* Cu2Te [P63/mmc]: rSCAN calculated band-gap energy 0.00 eV; vs lab value: Cu2Te (phase not stated): optical gap 1.04 eV (approximate value, optical)
* Li2Ga2STe3 [C2]: optB88-vdW calculated band-gap energy 1.81 eV
* Ga$_3$RuCaLi [R3m]: DFT-r2SCAN a-axis lattice constant 5.444 Å, c lattice constant 12.29 Å, density 5.644 g/cm³, nearest-neighbor distance averaged over all atoms 2.701 Å, minimum distance from Ca to its nearest neighbors 3.040 Å, largest Ca–ligand distance in the first coordination shell 3.263 Å
* Ca$_5$TeSe$_4$ [Immm], under an applied pressure of 0.5 GPa: DFT-r2SCAN largest Te–ligand distance in the first coordination shell 3.117 Å, relative change in volume ΔV/V$_0$ -0.997 %
* AlCuPtAg [Pmmm]: OFR2 volume per atom 14.2 Å^3/atom
* Mg2AgInSe4 [I-42m], at 2 GPa: DFT-PBEsol lowest optical phonon frequency at Γ (imaginary shown as negative) 34.34 1/cm
* AlMgPt$_6$ [Fm$\bar{3}$m]: r2SCAN-L heat of formation -0.62 eV/atom
* In$_4$NSbPAs [Cm], -0.75% strain applied along the [010] axis: DFT-PBEsol strain-induced change in total energy 0.053 meV atom⁻¹, σ (uniaxial, tension positive) -0.237 GPa
* ZrNbSi2O7 [C2], on the lattice of ZrVSi2O7: DFT-r2SCAN (remark: doubtful: a missing or small moment may come from starting with too little spin, or none) DOS within ~0.4 eV of E$_F$ 0.308 states/eV per atom
* NaGeO$_6$I [P312]: MS0 calculated smallest direct gap 3.330 eV
* Sc3FeO [Pm-3m]: SOGGA11 volume per atom 16.9 Å^3/atom
* Al$_3$InP$_4$ [Amm2], under an applied pressure of 1.5 GPa: GLLB-SC calculated band-gap energy 2.43 eV
* Ga$_2$PBi [I$\bar{4}$2d]: MACE-MPA-0 (machine-learned potential) lowest optical phonon frequency at Γ (imaginary shown as negative) 54.45 1/cm
* TaCaN$_2$ [R$\bar{3}$m]: optB88-vdW volume per atom 12.1 Å^3/atom
* In$_2$ScYN$_4$ [P2/m]: mBJ conduction-band effective mass 0.49 m_e
* rutile vanadium(IV) oxide [P4$_2$/mnm], +1.5% (110) biaxial strain, out-of-plane dimension fixed: DFT-HSE06 magnetization M 0.33 μB per atom